r²SCAN+rVV10//rev-vdW-DF2 run on surface step MoO2Br2* + B* → MoO2Br* + BBr* on the (321) face of molybdenum (remark: this method puts whole depositions too far uphill) finished: reaction energy E_rxn, non-interacting separate adsorbates = 0.55 eV
r²SCAN+rVV10//rev-vdW-DF2 run on O loss from RuO(MeC(NMe)2)* on Ru(10-11) giving Ru(MeC(NMe)2)* + O*, Me-amd: N,N'-dimethylacetamidinate (remark: this method puts whole depositions too far uphill) finished: reaction energy E_rxn, non-interacting separate adsorbates = 0.03 eV
rev-vdW-DF2//r²SCAN+rVV10 run on non-crystalline SiO2 with 4.1 surface OH groups per square nanometer, reaction O-[C2H6ClSi]* + Ru(EtCp)2 → O-Ru(EtCp)* + [C2H6ClSi]EtCp (Ru(EtCp)2 = bis(ethylcyclopentadienyl)ruthenium) at a full inhibitor layer of dichlorodimethylsilane (bound by SiMe2Cl2 + H* → SiC2H6Cl* + HCl; 2.8 per nm²), less one molecule per cell,, supercell area of 1.45 nm² (remark: not checked against measurements; one patch of a glass that a learned potential made; the slab has a lower form) finished: reaction energy between isolated reactants and isolated products = 3.10 eV